Simulation summary

compound & system & functional & remark & result \\
\hline
AlEt3 adsorbed on Si(111), with one H on each top Si atom & coverage 0.87 per nm², intact & ωB97M-V//r2SCAN+rVV10 & not checked against measurements; counts from the monomer, though the vapour can be largely dimers & adsorption energy (negative if bound) -0.67 eV \\
Na adatom on freestanding monolayer 1T-SnS2 & - & dielectric-dependent range-separated hybrid r2SCAN & depends on the cell's size; such values missed their lab check & transition level above valence band (0/-1) 3.23 eV; transition level below conduction band (0/-1) 0.36 eV; transition level relative to the vacuum level (0/-1) -4.80 eV \\
OH-terminated amorphous HfO2 (6.7 OH nm⁻²) & reaction [C4H9O3P]H* + MoO2Cl2 → [C4H9O3P]MoOCl2(OH)* at a full inhibitor layer of butylphosphonic acid (bound by BuPO3H2 + OH* → PC4H10O3* + H2O; 3.3 per nm²), less one molecule per cell,, 1.19 nm² cell, gas at 10 Pa & transition-state theory on r2SCAN+rVV10 & not checked against measurements; one patch of a glass that a learned potential made; with estimated vibrations & log10 of the prefactor of the reaction from the adsorbed state in s⁻¹ (400 °C) 13.2; log10 of the rate constant of the reaction from the adsorbed state in s⁻¹ (400 °C) 2.7 \\
initially bare Mo(110), after adsorbing 3.6 H per nm² & 0.84 nm² cell & r2SCAN+rVV10 & - & number of broken back bonds in the cell 0.0 \\
pristine W(110) compared to a-SiO2 with a surface OH density of 4.1 per nm² & initial uptake of TaCl5 after the inhibitor aniline (100 Pa; a layer with a one-molecule gap in each cell wherever it stays), precursor at 10 Pa & transition-state theory on rev-vdW-DF2//r2SCAN+rVV10 (no better than guessing on published processes) & this method missed its lab check on sticking probabilities; first steps on ideal surfaces, not a film's selectivity; one patch of a glass that a learned potential made; the slab has a lower form; this approach missed its lab check on selectivity; uptake on W(110) may be too high & log10 of the uptake rate on W(110) over that on SiO2 (250 °C) 0.4; log10 of the uptake rate on W(110) over that on SiO2 (400 °C) 0.8; log10 of the uptake rate on W(110) over that on SiO2 (550 °C) 1.0 \\
methylated amorphous SiO2 (a model of SiOCH), with 2.8 Si-CH3 and 1.4 OH per nm² & bis(cyclopentadienyl)ruthenium adsorbed, 1.45 nm² cell, gas at 10 Pa & transition-state theory on optB88-vdW//r2SCAN+rVV10 & not checked against measurements; one patch of a glass that a learned potential made; the slab may have a lower form & log10 of the equilibrium fractional coverage by the intact molecule, ignoring reactions (250 °C) -4.9 \\
aqueous cleavage of the Si-P bond of SiH2(OH)-PH2 (a cluster model of phosphorus-doped silicon) by F⁻ & 3 further explicit waters, etchant at 1 mol/L, associative path & r2SCAN-D4/SMD//B3LYP-D4 & this method missed its lab check & Gibbs energy barrier at 25 °C (largest rise from the reactants or any minimum reached first) 39.1 kJ/mol; log10 of the Eyring rate per bond in s⁻¹ (25 °C, 1 mol/L of etchant) 5.9 \\
pristine am-InGaZnO4 surface & Hf atom (bonded to 4 N, and to 2 O of the surface) of intact adsorbed Hf(NMe2)4, coverage 0.86 per nm² & HSE06 ΔSCF on r2SCAN+rVV10 geometries & its lab check passed, but had no case like this; one small patch, and a learned potential made the glass; partly dissociated, with a bond stretched by over 18%; its calibration, in a metal, may not carry over; less sure for a transition metal in a compound & core-level Hf 4f7/2 binding energy (from the vacuum level of the adsorbate-free surface, calibrated to one measured line) 22.36 eV \\